First-principles data

Calculations on the point defect $\mathrm{V_{Sc}}^{0}$ in MgSc$_2$ZrO (P4/mmm, #123) (40-atom cell, from the pure elements) with BLYP (remark: doubtful: it includes the strain energy of another functional's geometry) yield a formation energy of 1.3 eV. Calculations on the point defect $\mathrm{V_{Rh}}^{0}$ (11-fold site) in ZrRh$_3$Ge$_2$ (P6$_3$/mmc, #194) (36-atom cell, from the pure elements) with DFT (r2SCAN) yield a formation energy of 2.3 eV. Calculations on the point defect $\mathrm{V_{Sb}}^{0}$ (next to 2 Sc and 4 Y) in Y$_5$Sc$_3$Sb$_8$ (R$\bar{3}$m, #166) (32-atom cell, from the pure elements) with DFT (PBEsol) yield a formation energy of 3.0 eV. Calculations on the point defect $\mathrm{Sb_{Zr}}^{0}$ (11-fold site) in Zr$_6$SiSb$_2$ (P31m, #157) (27-atom cell, from the pure elements) with DFT (r2SCAN) yield a formation energy of 2.0 eV. Calculations on the point defect $\mathrm{V_{Pt}}^{0}$ (site 2 of 2) in Ta$_5$RhPt$_4$ (P4/mmm, #123) (40-atom cell, from the pure elements) with DFT (PBEsol) yield a formation energy of 3.8 eV. Calculations on the point defect $\mathrm{V_{Ge}}^{0}$ (site 1 of 2) in YIr$_4$Ge$_6$ (I$\bar{4}$2m, #121) (33-atom cell, from the pure elements) with PET-OMat-S (machine-learned potential) yield a formation energy of 1.1 eV. Calculations on the point defect $\mathrm{Ir_{Nb}}^{0}$ in NbIrNi$_4$ (F$\bar{4}$3m, #216) (24-atom cell, from the pure elements) with DFT (PBEsol) yield a formation energy of 2.6 eV. Calculations on the point defect $\mathrm{V_{Ni}}^{0}$ in MoPtNi$_2$ (I4/mmm, #139) (32-atom cell, from the pure elements) with r2SCAN+rVV10 yield a formation energy of 1.7 eV. Calculations on the point defect $\mathrm{V_{C}}^{0}$ in LaY$_2$AlC (P4/mmm, #123) (40-atom cell, from the pure elements) with r2SCAN+SOC yield a formation energy of 1.2 eV. With PBEsol+D3, we obtain for the point defect $\mathrm{V_{P}}^{0}$ (next to 1 As and 3 Ga) in Ga$_3$P$_2$As (C2/m, #12) (36-atom cell, from the pure elements) (remark: doubtful: it includes the strain energy of another functional's geometry) a formation energy of 2.3 eV. With r2SCAN+rVV10, we obtain for the point defect $\mathrm{V_{Sn}}^{0}$ (next to 3 Se) in Sn$_3$Ge$_5$Se$_5$Te$_3$ (Pm, #6) (32-atom cell, from the pure elements) (remark: doubtful: it includes the strain energy of another functional's geometry) a formation energy of 2.1 eV. With vdW-DF3-opt1, we obtain for the point defect $\mathrm{V_{Se}}^{0}$ (6-fold site) in Zr$_5$P$_2$Se$_4$ (C2/m, #12) (33-atom cell, from the pure elements) (remark: doubtful: it includes the strain energy of another functional's geometry) a formation energy of 4.5 eV. Calculations on the point defect $\mathrm{V_{Cs}}^{0}$ in Cs$_2$Hg$_3$Se$_4$ (C2/m, #12) (36-atom cell, from the pure elements) with DFT (r2SCAN) (remark: doubtful: it includes the strain energy of another functional's geometry) yield a formation energy of 3.4 eV. With DFT (PBEsol), we obtain for a neutral Ir-on-Mn antisite in IrMnO4 (I41md) (24-atom cell, from the pure elements) a formation energy of 2.9 eV. Calculations on a neutral Mg-on-Ag antisite in Mg5AgIn4 (P4/mmm) (40-atom cell, from the pure elements) with DFT-LDA (remark: doubtful: it includes the strain energy of another functional's geometry) yield a formation energy of 0.7 eV. With hybrid DFT (HSE06), we obtain for the point defect $\mathrm{V_{Ba}}^{0}$ (site 2 of 3) in Ba$_4$Bi$_2$O (P2$_1$/m, #11) (28-atom cell, from the pure elements) (remark: doubtful: it includes the strain energy of another functional's geometry) a formation energy of 3.3 eV. Calculations on the point defect $\mathrm{V_{Na}}^{0}$ (site 2 of 2) in NaAuGe (Imm2, #44) (24-atom cell, from the pure elements) with hybrid DFT (HSE06) (remark: doubtful: it includes the strain energy of another functional's geometry) yield a formation energy of 1.7 eV. Calculations on the point defect $\mathrm{Li_{i}}^{0}$ in Ge$_2$Si (P$\bar{3}$m1, #164) (24-atom cell, Ge-rich) with AM05 (remark: doubtful: it includes the strain energy of another functional's geometry) yield a formation energy of 0.3 eV. With r2SCAN-L, we obtain for the point defect $\mathrm{V_{Al}}^{0}$ (next to 8 Al, 2 Cu and 2 Ta) in TaMoCuAl$_8$ (Cm, #8) (33-atom cell, from the pure elements) (remark: doubtful: it includes the strain energy of another functional's geometry) a formation energy of 1.5 eV. Calculations on a neutral Mg-on-Zn antisite in Mg3Pt4Zn (I4/mmm) (32-atom cell, from the pure elements) with DFT (PBEsol) yield a formation energy of -0.4 eV. With DFT (PBEsol), we obtain for the point defect $\mathrm{V_{Ba}}^{0}$ in ordered Ba$_{0.5}$Sr$_{0.5}$Ge (Pmc2$_1$, #26) (32-atom cell, from the pure elements) a formation energy of 2.2 eV. Calculations on the point defect $\mathrm{V_{S}}^{0}$ (next to 4 In) in MgSnIn$_4$S$_8$ (R3m, #160) (28-atom cell, from the pure elements) with DFT (r2SCAN) yield a formation energy of 2.2 eV. With DFT (r2SCAN), we obtain for the point defect $\mathrm{Pd_{Al}}^{0}$ (11-fold site) in PdAl$_6$Ge$_2$ (P31m, #157) (27-atom cell, from the pure elements) (remark: doubtful: it includes the strain energy of another functional's geometry) a formation energy of -1.5 eV. With SG4, we obtain for the point defect $\mathrm{V_{Mo}}^{0}$ (site 5 of 8) in Mo$_8$P$_5$ (Pm, #6) (26-atom cell, Mo-rich) (remark: doubtful: it includes the strain energy of another functional's geometry) a formation energy of 1.8 eV. With DFT (r2SCAN), we obtain for the point defect $\mathrm{V_{Zn}}^{0}$ in Sc$_4$Ir$_2$PdZn (R$\bar{3}$m, #166) (32-atom cell, from the pure elements) a formation energy of 0.5 eV. With DFT-LDA, we obtain for the point defect $\mathrm{K_{i}}^{0}$ in KInW$_2$O$_8$ (P$\bar{3}$m1, #164) (36-atom cell, from the pure elements) (remark: doubtful: it includes the strain energy of another functional's geometry) a formation energy of -0.8 eV. With hybrid DFT (HSE06), we obtain for the point defect $\mathrm{Se_{Mo}}^{0}$ in W$_2$MoSe$_2$Te$_4$ (P$\bar{6}$m2, #187) (36-atom cell, from the pure elements) (remark: doubtful: it includes the strain energy of another functional's geometry) a formation energy of 4.6 eV. Calculations on the point defect $\mathrm{Mg_{Te}}^{0}$ in Mg$_2$TeO$_5$ (C2/c, #15) (48-atom cell, from the pure elements) with TM (remark: doubtful: it includes the strain energy of another functional's geometry) yield a formation energy of 3.4 eV. With MACE-MPA-0 (machine-learned potential), we obtain for a neutral Pb-on-Te antisite (site 3 of 3) in Pb3Zn2S2Te3 (Cm) (30-atom cell, from the pure elements) a formation energy of 1.4 eV. With PET-MAD-S 1.6 (machine-learned potential), we obtain for the point defect $\mathrm{Pd_{i}}^{0}$ in Pd$_3$Bi$_2$S$_2$ (I2$_1$3, #199) (28-atom cell, from the pure elements) a formation energy of 0.6 eV. Calculations on the point defect $\mathrm{V_{H}}^{0}$ in carbon nitride imide (HC$_2$N$_3$) (48-atom cell, from the pure elements) with PET-OMat-S (machine-learned potential) yield a formation energy of 1.8 eV. With DFT-LDA, we obtain for a neutral O vacancy in MgLa3O (Pm-3m) (40-atom cell, from the pure elements) (remark: doubtful: it includes the strain energy of another functional's geometry) a formation energy of 7.2 eV.